DFT results

trigonal InSiTe$_{3}$ [P$\bar{3}$1m], F$_{\mathrm{Te}}$ defect, at the allowed chemical potentials that minimize its formation energy | r2SCAN+rVV10 with HSE06 band edges (remark: further charges may be stable) | formation energy with the Fermi level at midgap: 0.82 eV
hexagonal CaIrO$_{3}$ (11$\bar{2}$0) [P6$_{3}$22], O-terminated, with 2 O beneath | r2SCAN | surface relaxation Δz of the outer O atoms (relative to the slab center, outward positive): -0.15 angstrom